DFT results

## the gas-phase reaction GeMe3(OSiMe3) → GeMe3 + OSiMe3
a collision-limit estimate on PBE0-D3(BJ) results
remark: not checked against measurements
log10 of an upper bound on the high-pressure rate constant in s⁻¹ (200 °C): -29.8
log10 of an upper bound on the high-pressure rate constant in s⁻¹ (300 °C): -21.2
log10 of an upper bound on the high-pressure rate constant in s⁻¹ (400 °C): -15.1

## rock-salt AlN doped with 41.7 at.% Lu (cation basis), zero pressure, one Al28Lu20N48 SQS
GGA-PBEsol results
remark: not checked against measurements
lattice constant a: 4.394 Å

## Mg-doped wurtzite ZnO with Mg on 16.7% of cation sites, film orientation (0001), biaxial strain -1%, one Zn40Mg8O48 SQS, switching path: uniform, via layered hexagonal
GGA-PBEsol results
remark: not checked against measurements
switching barrier: 273.2 meV per formula unit
energy of the reversed state relative to the start, with the dopants left in place: -0.1 meV per formula unit

## F segregated at the Σ5 (210)[001] symmetric tilt grain boundary in bcc Mo, A = 0.89 nm² per solute
RPBE results
remark: only its sign in r2SCAN was checked against measurements
Rice-Wang change in the work of separation per solute atom (negative if embrittling) (solute at its most stable site on either fracture surface): -3.29 eV

## a-SiO2 with 4.1 OH/nm², reaction O-SiH2I* + H2O → O-SiH2(OH)* + HI (co-reactant's ligand exchange; following O-H* + SiH2I2 → O-SiH2I* + HI; the grafted Si is bonded to one O of the surface), 1.45 nm² surface cell
transition-state theory on ωB97M-V//r²SCAN+rVV10 results
remark: r2SCAN+rVV10 missed its lab check on barriers; one patch of a glass that a learned potential made
log10 of the rate of crossing the barrier in s⁻¹ (from the gas at 1 Torr, per free site, 100 °C): -3.0
log10 of the rate of crossing the barrier in s⁻¹ (from the gas at 1 Torr, per free site, 200 °C): -2.2
log10 of the rate of crossing the barrier in s⁻¹ (from the gas at 1 Torr, per free site, 300 °C): -1.7
log10 of the rate of crossing the barrier in s⁻¹ (from the gas at 1 Torr, per free site, 400 °C): -1.3
log10 of the rate constant of crossing the barrier in s⁻¹ (from the adsorbed state, 100 °C): 1.7
log10 of the rate constant of crossing the barrier in s⁻¹ (from the adsorbed state, 200 °C): 3.7

## zinc-blende boron nitride, zinc at an interstitial site, [defect] = 1×10²⁰ cm⁻³, q = +2, ignoring scattering from mobile carriers
PBEsol (partly with r²SCAN force constants) + T-matrix and Boltzmann transport results
remark: the same calculation in r2SCAN missed its lab check on dopants that give free carriers; the defect's scattering is probably a little low; from a small supercell, whose images affect the defect strongly
lattice thermal conductivity at 200 K: 405 W/(m K)
lattice thermal conductivity at 400 K: 233 W/(m K)
lattice thermal conductivity at 600 K: 202 W/(m K)

## beta-Si3N4 in P63/m, N on Si's site, charge 0, spin 1/2, about C1 symmetry, nucleus: N with 3 N at 1.41 to 1.44 Å, part of the defect and with the most spin
HSE results
isotropic ¹⁴N hyperfine coupling a: 117 MHz
axial ¹⁴N hyperfine coupling b (A∥ = a + 2b): 29.6 MHz
quadrupole coupling eQVzz/h of ¹⁴N: -5.48 MHz
field-gradient asymmetry η: 0.06
net spin on the atom (in its Voronoi cell): 0.461 electrons
net s spin on the atom (in its PAW sphere): 0.043 electrons

## IGZO in P2/m, technetium on the gallium site, ordered cation distribution, stable (not metastable) configuration for each charge state
DD-r²SCAN results
remark: not checked against measurements
relaxation volume (charge +2, Fermi level at the valence band top): 9.6 Å³
relaxation volume (charge +2, Fermi level at the conduction band bottom): 17.0 Å³

## In-Ga-Zn oxide (amorphous, 1:3:2 metal atomic ratio), Ga atom (bonded to 4 O at 1.80 to 1.88 Å), melt-quench model no. 1, without defects
r²SCAN with semicore states results
remark: such values missed their lab check; a learned potential made the glass
quadrupole coupling C_Q of ⁷¹Ga: 25.3 MHz

## self-supporting (101)-cut sheet of tetragonal anatase (I41/amd) TiO2 made up of 2 layers of cations, no adsorbates
r²SCAN+rVV10 results
remark: not checked against measurements; the k-mesh can miss a band edge
electron affinity (from the bulk band edge, mean of both faces): 4.99 eV

## clean TiN(100) surface, reaction Mo(NtBu)2(NMe2)2 → Mo(NtBu)2(NMe2)* + NMe2* (Mo(NtBu)2(NMe2)2 = bis(tert-butylimido)bis(dimethylamido)molybdenum) at a full inhibitor layer of ethanol (bound by EtOH → C2H5O* + ½ H2; 6.7 per nm²), less one molecule per cell,, 1.78 nm² supercell
optB88-vdW//r²SCAN+rVV10 results
remark: not checked against measurements; a product has no bond to the surface, and might desorb
reaction energy (from the separated reactants to the adsorbed products): 0.34 eV

## diamond (carbon), carbon interstitial, charge -1, spin 1/2, about C2v symmetry, nucleus: C with 4 C at 1.52 to 1.55 Å, 2.45 Å from the atom with the most spin, mean of 2 alike
PBEsol on HSE06 geometries results
isotropic ¹³C hyperfine coupling a: 16.5 MHz
axial ¹³C hyperfine coupling b (A∥ = a + 2b): 1.03 MHz
net spin on the atom (in its Voronoi cell): 0.004 electrons

## the reaction Al(CH3)3* → Al(CH3)2* + CH3* on Al-terminated θ-CuAl2(001) precovered with 2.2 acac per nm², 1.83 nm² cell, acac: acetylacetonate
harmonic transition-state theory on optB88-vdW//rev-vdW-DF2 results
remark: the same calculation in rev-vdW-DF2 missed its lab check on clean surfaces' barriers; the surface itself rearranges; the layer rearranges into a higher form than its reference, and a lower one may exist; the layer has a lower arrangement that the search missed; the barrier may be too low, as DFT didn't follow the whole path; getting through the layer probably has a higher barrier
log10 of the backward rate constant in s⁻¹ (300 °C, per site at unit coverages): -3.3

## Ga-doped wurtzite Al0.75Sc0.25N with Ga on 33.3% of cation sites, zero pressure, one Al20Ga16Sc12N48 SQS
HSE results
remark: the same calculation in r2SCAN+rVV10 missed its lab check
electromechanical coupling kt²: 10.6 %

## Cl-terminated m-HfO2(-111) (9.2 Cl nm⁻²), reaction Hf(OCH3)* + 3 Cl* → Hf vacancy + HfCl3(OCH3)(g) at a top Hf atom (originally bonded to 4 O and 3 Cl), 1.31 nm² surface cell
r²SCAN+rVV10 results
remark: not checked against measurements; includes the strain of a crowded layer; may include a rearrangement of the surface
desorption energy of the etch product: 2.14 eV

## gas-phase reaction Sn(tBu)(NMe2)3 + HF → Sn(tBu)F(NMe2)2 + HNMe2
transition-state theory on ωB97M-V//PBE0-D3(BJ) results
remark: not checked against measurements; the reactants first form a complex; the barrier from the reactants' complex may be much higher
log10 of the rate per molecule in s⁻¹ under 100 Pa of the co-reactant (400 °C): 6.9

## reaction Ru(EtCp)(dmpd)* → Ru(cyclo[C(CHCH3)CHCHCHCH])(dmpd)* + H* on Ru(0001) precovered with 5.0 H per nm², 1.59 nm² cell, dmpd: 2,4-dimethylpentadienyl
harmonic transition-state theory on optB88-vdW//rev-vdW-DF2 results
remark: the same calculation in rev-vdW-DF2 missed its lab check on clean surfaces' barriers; the search may have missed a lower arrangement of the layer; any barrier to entering the layer is left out; may be too fast, as any rise to the separated fragments isn't counted
log10 of the reaction probability per collision from the gas (300 °C, if the layer doesn't block it): 0.0

## amorphous ternary oxide containing indium and gallium in a mole ratio of 3 to 1, O atom (bonded to 4 In; 2.64 Å from the defect) at an O vacancy holding one H (charge +1; as H on metal; the missing O was bonded to 3 In and 1 Ga; nearest metals In at 2.0 Å, In at 2.2 Å, In at 2.3 Å, Ga at 2.9 Å and In at 3.7 Å)
LAK on r²SCAN geometries results
remark: such values missed their lab check; a learned potential made the glass
quadrupole coupling C_Q of ¹⁷O: -2.46 MHz

## single Rh adatom on Rh(111) with 25% of the surface-layer atoms replaced by Ag
GGA-PBEsol results
remark: functionals disagree on its spin; the added element's arrangement is assumed
distance to the nearest Rh atom (at its lowest site): 2.46 Å
height above the clean surface's outermost atom (at its lowest site): 1.57 Å
Bader charge (at its lowest site): -0.01 e
magnitude of its Hirshfeld spin moment (at its lowest site): 0.00 μB

## hydroxylated monoclinic ZrO2(-111), with 4.5 bridging OH per nm², reaction Ru(EtCp)2 → Ru(EtCp)* + EtCp* (Ru(EtCp)2 = bis(ethylcyclopentadienyl)ruthenium), 1.33 nm² cell, gas at 10 Pa
transition-state theory on rev-vdW-DF2//r²SCAN+rVV10 results
remark: this method missed its lab check on sticking probabilities; the saddle may be that of another motion; with estimated vibrations
log10 of the rate constant of the reaction from the adsorbed state in s⁻¹ (250 °C): -11.2

## gaseous Si(tBu)Cl3, name: (tert-butyl)trichlorosilane
B2GP-PLYP-D3(BJ)//ωB97X-D3(BJ) results
remark: not checked against measurements
vertical ionization energy: 10.39 eV
adiabatic ionization energy: 9.45 eV
anion vertical detachment energy: 2.23 eV

## AlH3(N(CH3)3) adsorbed on Al-terminated RuAl(100) precovered with 16.7 O per nm², surface cell area 1.07 nm²
RPBE//rev-vdW-DF2 results
remark: the same calculation in rev-vdW-DF2 missed its lab check on clean surfaces; the surface itself rearranges; the layer rearranges into a lower form than its reference; an adsorbed state may be short-lived; it may split as it lands; the layer has a lower arrangement that the search missed; it binds differently on the clean surface
change in adsorption energy from the clean surface (positive if weaker): 1.42 eV

## InGaZnO4 in the R3m structure with 25% Ce occupancy of the In positions (dopant density 3.1×10²¹ cm⁻³), Ga/Zn layer-ordered crystal, periodic neutral dopants, pristine r2SCAN cell, no SOC
r²SCAN results
remark: the same calculation in HSE06 missed its lab check; dopant states pin the Fermi level, so the carrier count is an estimate
Fermi level above the valence band edge: 2.887 eV
rise of the absorption edge: 1.146 eV

## interstitial H in amorphous In-Ga-Zn oxide (In:Ga:Zn = 1:4:1), 174-atom sample no. 2
HSE06 (relaxed in HSE06) + transition-state theory with r²SCAN prefactors results
remark: a learned potential made the glass; the activation energy is too high, to judge by measurements
activation energy of the defect's diffusivity (charge +1, 100 to 400 °C): 1.34 eV
log10 of the diffusivity's Arrhenius prefactor in cm²/s (charge +1, 100 to 400 °C): -1.8

## dissociation of adsorbed SiH2N(CH3)2 into adsorbed SiHN(CH3)2 and H on W(110)
harmonic transition-state theory on optB88-vdW//rev-vdW-DF2 results
remark: the same calculation in rev-vdW-DF2 missed its lab check on barriers
log10 of the backward rate constant in s⁻¹ (300 °C, per site at unit coverages): 10.5

## amorphous In-Ga-Zn oxide (In:Ga:Zn = 1:2:1), O atom (bonded to 1 In, 1 Ga and 1 Zn; 3.20 Å from the defect) at an O vacancy (charge 0; the missing O was bonded to 3 In; nearest metals In at 1.8 Å, In at 2.0 Å, In at 2.6 Å, Ga at 3.4 Å and Ga at 4.0 Å)
r²SCAN results
remark: such values missed their lab check; a learned potential made the glass; includes a lasting rearrangement of the glass
quadrupole coupling C_Q of ¹⁷O: 5.19 MHz
field-gradient asymmetry η: 0.81

## gas-phase dissociation CuCl(SMe2) → CuCl + Me2S
B2GP-PLYP-D3(BJ)//ωB97X-D3(BJ) results
remark: not checked against measurements
bond dissociation energy at 0 K: 1.89 eV

## m-Hf0.5Zr0.5O2 (011) slab in vacuum (P21/c, 8 cation layers), alternating Hf and Zr planes, 1 O replaced by NH per 38 Å² cell on each surface
r²SCAN+rVV10 results
remark: not checked against measurements; sensitive to the arrangement of H
change from the bulk in the spacing between cation layers 7 and 8 (counted from the face with the higher vacuum level): -14.4 %

## SnF4(001), reaction Sn(NH3)* + 4 F* → Sn vacancy + SnF4(NH3)(g) at a top Sn atom (originally bonded to 6 F), 1.65 nm² cell
r²SCAN+rVV10 results
remark: not checked against measurements
desorption energy of the etch product: 4.67 eV

## isolated neutral V–Sr atom pair, lowest electronic state found, head-on collision, vs. center-of-mass energy
scalar-relativistic PBE0 results
remark: not checked against measurements
distance of closest approach (at 1 eV): 2.123 Å
distance of closest approach (at 3 eV): 1.879 Å
distance of closest approach (at 10 eV): 1.596 Å
distance of closest approach (at 30 eV): 1.332 Å
distance of closest approach (at 100 eV): 1.049 Å
distance of closest approach (at 300 eV): 0.810 Å

## the gas-phase dissociative ionization e⁻ + HfCl4(NCMe) → HfCl3(NCMe) + Cl⁺ + 2 e⁻, NCMe: acetonitrile
B2GP-PLYP-D3(BJ)//ωB97X-D3(BJ) results
remark: not checked against measurements
thermochemical threshold energy at 0 K: 17.67 eV

## Si(111) with a single hydrogen atom chemisorbed on each first-layer silicon atom, etch step (*Si)GeF3 + HCl(g) → *SiH + GeClF3(g) (HCl breaking the last Ge-Si back bond), 1.15 nm² surface cell
transition-state theory on rev-vdW-DF2//r²SCAN+rVV10 results
remark: r2SCAN+rVV10 missed its lab check on barriers; a lower path may exist
log10 of the rate of crossing the barrier in s⁻¹ (from the gas at 1 Torr, per free site, 25 °C): -24.7
log10 of the rate of crossing the barrier in s⁻¹ (from the gas at 1 Torr, per free site, 250 °C): -13.0
log10 of the rate of crossing the barrier in s⁻¹ (from the gas at 1 Torr, per free site, 600 °C): -6.6
log10 of the rate constant of crossing the barrier in s⁻¹ (from the adsorbed state, 25 °C): -19.2
log10 of the rate constant of crossing the barrier in s⁻¹ (from the adsorbed state, 250 °C): -6.0